Computed values

[DFT-PBEsol] orthorhombic MnMg₂Se₃ [Imm2, no. 44], at 1 GPa: longest Mn bond length in the first coordination shell = 2.503 Å, ΔV/V0 = -1.870 %
[DFT-PBEsol] orthorhombic Ni₃Co₃PtMn [Amm2, no. 38], biaxially strained by +0.5% in the (010) plane: longest Mn bond length in the first coordination shell = 2.600 Å, strain perpendicular to the (010) plane = -0.637 %